W3MoSe4Te4 (Cm, #8) by HSE06 => calculated largest Eg near the Fermi energy 1.136 eV, calculated HOMO-LUMO energy gap ΔEHL 1.136 eV
AlBN2 (P3m1, #156) by HSE06@PBE => calculated largest Eg near the Fermi energy 5.546 eV, calculated HOMO-LUMO energy gap ΔEHL 5.546 eV
CdZn2S3 (R3, #146) by HSE03 => calculated largest Eg near the Fermi energy 2.515 eV, calculated HOMO-LUMO energy gap ΔEHL 2.515 eV
WMoSeTe3 (P3m1, #156), neutral molybdenum antisite on the tungsten site (MoW), supercell of 24 atoms by HSE06@PBE => calculated largest Eg near the Fermi energy 1.098 eV, calculated HOMO-LUMO energy gap ΔEHL 1.098 eV
AlN, neutral oxygen interstitial (O_i), supercell of 48 atoms by PBE0@PBE => calculated largest Eg near the Fermi energy 6.164 eV, calculated HOMO-LUMO energy gap ΔEHL 6.164 eV; vs lab value: undoped AlN (wurtzite, P63mc): band gap = 6.0 eV (300 K)
MgZnO2 (P3m1), neutral Mg-on-Zn antisite, 36-atom cell by HSE06@PBE => calculated largest Eg near the Fermi energy 3.640 eV, calculated HOMO-LUMO energy gap ΔEHL 3.640 eV; vs lab value: Mg0.5Zn0.5O (alloy): band gap = 4.5 eV (film)
W2MoS3Se3, iodine at the selenium position (ISe) (site 3 of 3) in a sheet, I doping level: 11.1% by PBE0@PBE (remark: doubtful) => calculated largest Eg near the Fermi energy 1.647 eV
CuAlCr4S8 (F-43m, #216), neutral carbon interstitial (C_i), supercell of 28 atoms by PBE => calculated largest Eg near the Fermi energy 0.327 eV, calculated HOMO-LUMO energy gap ΔEHL 0.327 eV
Ga4GeS8 (C2/m, #12), arsenic at the sulfur position (AsS) (next to 2 Ga and 1 Ge), substitution level 1/24 by HSE06@PBE => calculated largest Eg near the Fermi energy 0.927 eV, calculated HOMO-LUMO energy gap ΔEHL 0.927 eV, total spin moment ms of the cell 1 Bohr magnetons, largest on-site spin moment 0.248 Bohr magnetons
Sc5Al3N8 (P-6m2, #187), neutral aluminum antisite on the scandium site (AlSc) (site 3 of 3), supercell of 48 atoms by HSE06 => calculated largest Eg near the Fermi energy 2.565 eV, calculated HOMO-LUMO energy gap ΔEHL 2.565 eV
HfSnS3Se (P3m1, #156) by HSE06@PBE => calculated largest Eg near the Fermi energy 1.203 eV, calculated HOMO-LUMO energy gap ΔEHL 1.203 eV
WMoTe4 (P-6m2, #187) by HSEsol => calculated largest Eg near the Fermi energy 1.176 eV, calculated HOMO-LUMO energy gap ΔEHL 1.176 eV
rhombohedral WS2, neutral vacancy on the sulfur sublattice (VS) (site 2 of 2), supercell of 36 atoms by r²SCAN+rVV10 => calculated largest Eg near the Fermi energy 0.629 eV, calculated HOMO-LUMO energy gap ΔEHL 0.629 eV; vs lab value: undoped WS2 (3R, R3m): optical gap = 2.07 eV
InAlSb2 (P3m1, #156), gallium at the aluminum position (GaAl), -1% (0001) epitaxial strain, dopant fraction 1/9 by HSE06@PBE => calculated largest Eg near the Fermi energy 1.091 eV, calculated HOMO-LUMO energy gap ΔEHL 1.091 eV
Sn2GeSi (P-4m2, #115) by HSE06 => calculated largest Eg near the Fermi energy 0.776 eV, calculated HOMO-LUMO energy gap ΔEHL 0.776 eV
dolomite-type BaB2TiO6, zirconium at the titanium position (ZrTi), substitution level 1/4 by r2SCAN => calculated largest Eg near the Fermi energy 3.071 eV, calculated HOMO-LUMO energy gap ΔEHL 3.071 eV
α-quartz SiO2 (P3121), neutral Si vacancy, 27-atom cell by HSE06@PBE => calculated largest Eg near the Fermi energy 3.976 eV, calculated HOMO-LUMO energy gap ΔEHL 0.980 eV, total spin moment ms of the cell 4 Bohr magnetons, largest on-site spin moment 0.584 Bohr magnetons; vs lab value: undoped SiO2 (quartz, P3121): band gap = 9.0 eV (approximate)
SnZnSSe (R3m, #160), neutral selenium antisite on the sulfur site (SeS), supercell of 28 atoms by HSE06@PBE => calculated largest Eg near the Fermi energy 1.261 eV, calculated HOMO-LUMO energy gap ΔEHL 1.261 eV
InGa3S4 (P3m1, #156), iodine at the sulfur position (IS) (site 3 of 4), substitution level 1/16 by rev-vdW-DF2 => calculated largest Eg near the Fermi energy 0.984 eV, calculated HOMO-LUMO energy gap ΔEHL 0.000 eV
ZrMo2O8, niobium at the molybdenum position (NbMo) in a sheet, Nb doping level: 25% by LAK (remark: doubtful: the cells may differ in a second way, such as a distortion that only some of them made, so their differences needn't come from the stated change) => calculated largest Eg near the Fermi energy 2.517 eV, calculated HOMO-LUMO energy gap ΔEHL 1.165 eV
Hf3ZrO8 (Pmm2, #25), neutral vacancy on the oxygen sublattice (VO) (site 4 of 6), supercell of 24 atoms by PBE => calculated largest Eg near the Fermi energy 2.460 eV, calculated HOMO-LUMO energy gap ΔEHL 0.990 eV
ZnSiN2 (P3m1, #156), magnesium at the zinc position (MgZn), substitution level 1/9 by PBE => calculated largest Eg near the Fermi energy 0.691 eV, calculated HOMO-LUMO energy gap ΔEHL 0.691 eV
SiC3 (R3m, #160), nitrogen at the carbon position (NC) (next to 3 C and 1 Si), in-plane biaxial strain of -0.75%, (0001) orientation (pseudocubic {111}), 1-in-21 substitution by mBJ (remark: doubtful) => calculated largest Eg near the Fermi energy 1.224 eV
Al2In2GaP5 (Pm), neutral In vacancy (site 4 of 4), 40-atom cell by PBE (remark: doubtful: the moment doesn't fit the electron count, so bands are partly filled on this k-mesh) => calculated largest Eg near the Fermi energy 0.789 eV, calculated HOMO-LUMO energy gap ΔEHL 0.000 eV
In4Te2SeS (P3m1, #156) by PBE+D3(BJ) => calculated largest Eg near the Fermi energy 0.224 eV, calculated HOMO-LUMO energy gap ΔEHL 0.224 eV
CuPt-type InGaP2 by r2SCAN => calculated largest Eg near the Fermi energy 0.930 eV, calculated HOMO-LUMO energy gap ΔEHL 0.930 eV; vs lab value: band gap = 1.85 eV (CuPt-ordered, 298 K, ordered alloy, smallest gap observed)
GeSi5N8 (I-4) by revPBE => calculated largest Eg near the Fermi energy 3.705 eV, calculated HOMO-LUMO energy gap ΔEHL 3.705 eV
Al4Se3S (P3m1, #156), neutral vacancy on the selenium sublattice (VSe) (site 1 of 3), supercell of 32 atoms by PBEsol+D3(BJ) => calculated largest Eg near the Fermi energy 0.677 eV, calculated HOMO-LUMO energy gap ΔEHL 0.677 eV
4H-ZnS (P6_3mc, #186), neutral vacancy on the sulfur sublattice (VS) (site 1 of 2), supercell of 32 atoms by PBEsol => calculated largest Eg near the Fermi energy 1.697 eV, calculated HOMO-LUMO energy gap ΔEHL 1.697 eV; vs lab value: undoped ZnS (4H, P63mc): band gap = 3.85 eV
SnGe2O6 (C2/c, #15), bismuth at the tin position (BiSn), substitution level 1/4 by PBE0+D3(BJ)-ATM => calculated largest Eg near the Fermi energy 2.071 eV, calculated HOMO-LUMO energy gap ΔEHL 1.782 eV, total spin moment ms of the cell 1 Bohr magnetons, largest on-site spin moment 0.194 Bohr magnetons
InAl2P3 (P3m1) by LAK => calculated largest Eg near the Fermi energy 1.988 eV, calculated HOMO-LUMO energy gap ΔEHL 1.988 eV
Na3VO4 (I-42m, #121), at a (001) biaxial strain of +2.4% by PBEsol => calculated largest Eg near the Fermi energy 3.834 eV, calculated HOMO-LUMO energy gap ΔEHL 3.834 eV